Computed values

Within r2SCAN, B₁₀Rh₁₄Sr₅ (Fmmm) is found to have a smallest principal plasma frequency of 2.17 eV, a highest Drude plasma frequency along any direction of 2.79 eV, a √⟨v_F²⟩ of 4.25 10⁵ m/s, a bulk resistivity times mean free path, ρ0λ of 37.7 10⁻¹⁶ Ω m², a ρλ figure of merit along the optimum axis of 30.0 10⁻¹⁶ Ω m² and a ρ0λ along the worst transport axis of 49.5 10⁻¹⁶ Ω m².
Cu₈LiMg₃ (R3m) was studied in r2SCAN, where its smallest principal plasma frequency equals 5.43 eV, its highest Drude plasma frequency along any direction equals 6.14 eV, its intraband plasma frequency for a-axis polarisation equals 5.43 eV, its ωp,b equals 5.43 eV, its plasma frequency ωp along c equals 6.14 eV and its √⟨v_F²⟩ equals 7.17 10⁵ m/s.
Within r2SCAN, Mo₂S₃ (P2₁/m) is found to have a smallest principal plasma frequency of 0.97 eV, a highest Drude plasma frequency along any direction of 4.64 eV, an intraband plasma frequency for a-axis polarisation of 0.97 eV, an ωp,b of 4.64 eV, a plasma frequency ωp along c of 1.31 eV and a √⟨v_F²⟩ of 4.02 10⁵ m/s.
AlHf₃N (Cmcm) was studied in r²SCAN+rVV10, where its smallest principal plasma frequency equals 1.90 eV, its highest Drude plasma frequency along any direction equals 5.66 eV, its intraband plasma frequency for a-axis polarisation equals 5.66 eV, its ωp,b equals 1.90 eV, its plasma frequency ωp along c equals 3.38 eV and its √⟨v_F²⟩ equals 4.65 10⁵ m/s.
Within r2SCAN, SbSc₅Se₄ (Immm) is found to have a smallest principal plasma frequency of 3.96 eV, a highest Drude plasma frequency along any direction of 5.16 eV, an intraband plasma frequency for a-axis polarisation of 4.57 eV, an ωp,b of 5.16 eV, a plasma frequency ωp along c of 3.96 eV and a √⟨v_F²⟩ of 5.53 10⁵ m/s.
Ge₂RuY₃ (Pnma) was studied in r2SCAN, where its smallest principal plasma frequency equals 0.80 eV, its highest Drude plasma frequency along any direction equals 2.26 eV, its intraband plasma frequency for a-axis polarisation equals 0.92 eV, its ωp,b equals 2.26 eV, its plasma frequency ωp along c equals 0.80 eV and its √⟨v_F²⟩ equals 1.77 10⁵ m/s.
Within r²SCAN+rVV10, Rh₂SbSn (Pmc2₁) is found to have a smallest principal plasma frequency of 2.66 eV, a highest Drude plasma frequency along any direction of 4.74 eV, an intraband plasma frequency for a-axis polarisation of 4.74 eV, an ωp,b of 2.83 eV, a plasma frequency ωp along c of 2.66 eV and a √⟨v_F²⟩ of 7.30 10⁵ m/s.
Mo₃Te₄ (R3̄) was studied in r²SCAN+rVV10, where its smallest principal plasma frequency equals 0.82 eV, its highest Drude plasma frequency along any direction equals 1.29 eV, its intraband plasma frequency for a-axis polarisation equals 1.29 eV, its ωp,b equals 1.29 eV, its plasma frequency ωp along c equals 0.82 eV and its √⟨v_F²⟩ equals 2.00 10⁵ m/s.
AcIn₄Pt₂ (Pnma) was studied in PBEsol, where its smallest principal plasma frequency equals 2.50 eV, its highest Drude plasma frequency along any direction equals 5.49 eV, its intraband plasma frequency for a-axis polarisation equals 2.50 eV, its ωp,b equals 5.49 eV, its plasma frequency ωp along c equals 3.23 eV and its √⟨v_F²⟩ equals 6.08 10⁵ m/s.
Within r2SCAN, In₃Mg₂Y (Immm) is found to have a smallest principal plasma frequency of 2.96 eV, a highest Drude plasma frequency along any direction of 3.68 eV, an intraband plasma frequency for a-axis polarisation of 2.96 eV, an ωp,b of 3.25 eV, a plasma frequency ωp along c of 3.68 eV and a √⟨v_F²⟩ of 5.05 10⁵ m/s.
Within PBEsol, Sc2Ni2Sn (P4/mbm) is found to have a smallest principal plasma frequency of 3.08 eV, a highest Drude plasma frequency along any direction of 5.66 eV, a √⟨v_F²⟩ of 3.85 10⁵ m/s, a bulk resistivity times mean free path, ρ0λ of 12.5 10⁻¹⁶ Ω m², a ρλ figure of merit along the optimum axis of 7.4 10⁻¹⁶ Ω m² and a ρ0λ along the worst transport axis of 19.1 10⁻¹⁶ Ω m².
KNb₂O₆Sr (P4/mmm) was studied in r2SCAN, where its smallest principal plasma frequency equals 3.64 eV, its highest Drude plasma frequency along any direction equals 3.74 eV, its bulk resistivity times mean free path, ρ0λ equals 21.2 10⁻¹⁶ Ω m², its ρλ figure of merit along the optimum axis equals 21.1 10⁻¹⁶ Ω m², its ρ0λ along the worst transport axis equals 21.3 10⁻¹⁶ Ω m² and its √⟨v_F²⟩ equals 5.92 10⁵ m/s.
Bi₄InSe₇ (P3̄m1) was studied in r²SCAN+rVV10, where its smallest principal plasma frequency equals 0.62 eV, its highest Drude plasma frequency along any direction equals 1.80 eV, its intraband plasma frequency for a-axis polarisation equals 1.80 eV, its ωp,b equals 1.80 eV, its plasma frequency ωp along c equals 0.62 eV and its √⟨v_F²⟩ equals 1.87 10⁵ m/s.